[r2SCAN+U] FrPuO₄ in P4/mmm: magnetization M = 0.00 μB per atom
[r2SCAN+rVV10] Hg₃TaSe₂F₆ in C2/m: magnetization M = 0.00 μB per atom
[DFT-r2SCAN] Zr₃MnPd₁₂ in P4/mmm: magnetization M = 0.00 μB per atom
[DFT-r2SCAN] Ba₂NiZnN in P4/mmm: magnetization M = 0.00 μB per atom
[DFT-r2SCAN] SrCu₃O₄ in Pm3̄n: magnetization M = 0.00 μB per atom
[DFT-r2SCAN] Sr₂IO₆ in P4/mnc: magnetization M = 0.11 μB per atom
[DFT-r2SCAN] PuZrN2Te in P21/m: magnetization M = 0.80 μB per atom
[DFT-r2SCAN] V3PdPt12 in P4/mmm: magnetization M = 0.00 μB per atom
[r2SCAN+U] La₂CdCoO₆ in R3̄: magnetization M = 0.00 μB per atom
[DFT-r2SCAN] NpIr5P2 in Immm: magnetization M = 0.00 μB per atom
[DFT-r2SCAN] V₄W₃Fe in P4/mmm: magnetization M = 0.00 μB per atom
[DFT-r2SCAN] Cs₃Ag₂InF₉ in P3̄m1: magnetization M = 0.07 μB per atom
[r2SCAN+U+rVV10] Cs₂MoSCl₅ in I4mm: magnetization M = 0.00 μB per atom
[DFT-r2SCAN] Sc₃Ni₂Ir in P3̄m1: magnetization M = 0.02 μB per atom
[DFT-r2SCAN] MoFe₃Pt₁₂ in P4/mmm: magnetization M = 0.05 μB per atom
[DFT-r2SCAN] BaRh₂Cu₃ in Cmcm: magnetization M = 0.00 μB per atom